DFT results

formula	space group	theory	result
TlGeTaO5	Pnma	DFT-HSE06	calculated energy gap 4.12 eV
Gd2Ni2O7	Fd-3m	DFT-r2SCAN	bulk modulus B 201 GPa
Cu37Ga9Si6	P3	DFT-r2SCAN	shear modulus μ 51 GPa; Young's modulus E 136 GPa
Ti2B2C	Cmcm	DFT-r2SCAN	calculated energy gap 0.00 eV